Bi2Sb (space group Pmma, orthorhombic), (031) slab; r2SCAN+rVV10; surface energy: 0.41 J m-2
Ti2MoSi2N6 (space group P63/mmc), (0001) surface; DFT (r2SCAN); surface energy: 0.06 J m-2
AgMgF5 (space group P-1), (001) surface; DFT (r2SCAN); surface energy: 0.49 J m-2
KGeNbO5 (space group P-1, triclinic), (110) slab; r2SCAN+rVV10; surface energy: 0.88 J m-2
ZnGa2SnN4 (space group P-42m, tetragonal), (111) slab; DFT (r2SCAN) (remark: may be polar); surface energy: 1.87 J m-2
Si2(CN2)N2 (space group Aea2), (011) surface; r2SCAN+rVV10 (remark: may be polar); surface energy: 1.94 J m-2
Cu3TeSe2 (space group Imm2, orthorhombic), (001) slab; DFT (r2SCAN); surface energy: 0.33 J m-2
Zn4Ga3B3O13 (space group P-43n, cubic), (110) slab; DFT (r2SCAN); surface energy: 1.40 J m-2
PaRu3B (space group Pm-3m, cubic), (110) slab; DFT (r2SCAN); surface energy: 2.56 J m-2
LiGaSi2As4 (space group I-42m), (102) surface; DFT (r2SCAN); surface energy: 0.66 J m-2
HgIn6Te4 (space group P-1, triclinic), (-111) slab; r2SCAN+rVV10; surface energy: 0.36 J m-2
LuGa(BO3)2 (space group R-3, rhombohedral), (2-1-16) slab; DFT (r2SCAN); surface energy: 1.09 J m-2
MgCuSb (space group I-4c2, tetragonal), (001) slab; r2SCAN+rVV10; surface energy: 0.73 J m-2
As2Se2S (space group R-3m, rhombohedral), (0001) slab; r2SCAN+rVV10; surface energy: 0.17 J m-2
La3Ti2Ge2Si2N11 (space group Pba2, orthorhombic), (010) slab; DFT (r2SCAN); surface energy: 1.98 J m-2
Rb6PdGe4Cl24 (space group C2/m, monoclinic), (11-1) slab; r2SCAN+rVV10; surface energy: 0.15 J m-2
Nb5AlSb2 (space group I4/mcm, tetragonal), (101) slab; r2SCAN+rVV10; surface energy: 2.05 J m-2
AgTe4 (space group C2, monoclinic), (110) slab; r2SCAN+rVV10; surface energy: 0.30 J m-2
Li2Ga2Nb2O9 (space group P-3c1, trigonal), (10-10) slab; DFT (r2SCAN); surface energy: 1.04 J m-2
(C2H6)(CH4)(HCl)2(PCl2F) (space group P1, triclinic), (012) slab; r2SCAN+rVV10; surface energy: 0.09 J m-2
Cs4SnO4 (space group C2/c, monoclinic), (110) slab; DFT (r2SCAN); surface energy: 0.29 J m-2
potassium cuprate(III) (space group Pmmm, orthorhombic), (100) slab; DFT (r2SCAN) (remark: may be polar); surface energy: 1.16 J m-2
magnesium polonide (space group P63/mmc, hexagonal), (10-10) slab; r2SCAN+rVV10; surface energy: 0.48 J m-2
UW4C4 (space group I4/m, tetragonal), (120) slab; DFT (r2SCAN); surface energy: 2.40 J m-2